DFT results

r2SCAN+U predicts that FeGaF5 in Immm, no. 71 has a shortest Ga–F bond length of 1.85 Å and a shortest Fe–F bond length of 1.94 Å.
DFT (r2SCAN) predicts that KGaSn2F8 in P-1, no. 2 has a shortest Ga–F bond length of 1.86 Å, a shortest Sn–F bond length of 2.13 Å and a shortest K–F bond length of 2.70 Å.
r2SCAN+U+rVV10 gives KLi2MnBr6 in P-1, no. 2 a shortest Mn–Br bond length of 2.49 Å, a shortest Li–Br bond length of 2.58 Å and a shortest K–Br bond length of 3.21 Å.
DFT (r2SCAN) gives LiCe5S8 in I-4, no. 82 a shortest Li–S bond length of 2.83 Å and a shortest Ce–S bond length of 2.85 Å.
DFT (r2SCAN) predicts that Hf2Co17 in R-3m has a d_NN(Co–Co) of 2.30 Å and a shortest Hf–Co bond length of 2.83 Å.
r2SCAN+rVV10 gives Na2ZrI6 in R-3 a shortest Zr–I bond length of 2.88 Å and a shortest Na–I bond length of 3.15 Å.
DFT (r2SCAN) gives CaNi6Ge4 in P-6m2, no. 187 a shortest Ni–Ge bond length of 2.34 Å and a shortest Ca–Ge bond length of 2.92 Å.
r2SCAN+U gives CaFe2Ti2(PO4)6 in R3, no. 146 a shortest P–O bond length of 1.52 Å, a shortest Ti–O bond length of 1.88 Å, a shortest Fe–O bond length of 1.91 Å and a shortest Ca–O bond length of 2.39 Å.
r2SCAN+U predicts that Na3LiCoTeO6 in C2, no. 5 has a shortest Te–O bond length of 1.94 Å, a shortest Co–O bond length of 2.13 Å, a shortest Li–O bond length of 2.17 Å and a shortest Na–O bond length of 2.29 Å.
r2SCAN+U predicts that Rb3V2F7 in I4/mmm, no. 139 has a shortest V–F bond length of 2.08 Å and a shortest Rb–F bond length of 2.80 Å.
DFT (r2SCAN) gives Y2PdSn6 in Cmmm a shortest Pd–Sn bond length of 2.77 Å, a d_NN(Sn–Sn) of 2.96 Å and a shortest Y–Sn bond length of 3.19 Å.
r2SCAN+rVV10 predicts that GeSbP in Pm, no. 6 has a shortest Ge–P bond length of 2.36 Å and a shortest Ge–Sb bond length of 2.68 Å.
r2SCAN+rVV10 predicts that KCe2Se3 in P63/mmc, no. 194 has a shortest Ce–Se bond length of 2.97 Å and a shortest K–Se bond length of 3.30 Å.
DFT (r2SCAN) gives Ba2Cu3AuAs4 in P-4m2, no. 115 a shortest Cu–As bond length of 2.53 Å, a shortest Au–As bond length of 2.65 Å and a shortest Ba–As bond length of 3.39 Å.
DFT (r2SCAN) gives MgAu6Ge2 in C2/m a shortest Au–Ge bond length of 2.62 Å, a d_NN(Au–Au) of 2.76 Å and a shortest Mg–Au bond length of 2.77 Å.
r2SCAN+rVV10 predicts that Pd(IO3)2 in Pbca has a shortest I–O bond length of 1.82 Å and a shortest Pd–O bond length of 2.00 Å.
DFT (r2SCAN) gives CaY4S7 in Cm, no. 8 a shortest Y–S bond length of 2.65 Å and a shortest Ca–S bond length of 2.75 Å.
DFT (r2SCAN) predicts that Sr3Pd4Sn4 in C2/m, no. 12 has a shortest Pd–Sn bond length of 2.64 Å and a shortest Sr–Pd bond length of 3.33 Å.
DFT (r2SCAN) predicts that Zr2Cu4GaAl in P-3m1 has a shortest Cu–Al bond length of 2.52 Å, a shortest Cu–Ga bond length of 2.53 Å and a shortest Zr–Cu bond length of 2.71 Å.
DFT (r2SCAN) gives Fe6CoRh in Cmmm, no. 65 a shortest Fe–Co bond length of 2.47 Å, a d_NN(Fe–Fe) of 2.48 Å and a shortest Fe–Rh bond length of 2.50 Å.
r2SCAN+rVV10 gives calomel (mercury monochloride) a shortest Hg–Cl bond length of 2.45 Å.
r2SCAN+rVV10 predicts that HoI2Br in C2/m, no. 12 has a shortest Ho–Br bond length of 2.78 Å and a shortest Ho–I bond length of 3.00 Å.
DFT (r2SCAN) gives LiLa2NpS6 in P21/c, no. 14 a shortest Np–S bond length of 2.56 Å, a shortest Li–S bond length of 2.57 Å and a shortest La–S bond length of 2.90 Å.
r2SCAN+rVV10 gives Ba4Pd2CuZn in P-6m2, no. 187 a shortest Pd–Cu bond length of 2.60 Å, a shortest Pd–Zn bond length of 2.60 Å, a shortest Ba–Pd bond length of 3.29 Å and a shortest Ba–Zn bond length of 3.37 Å.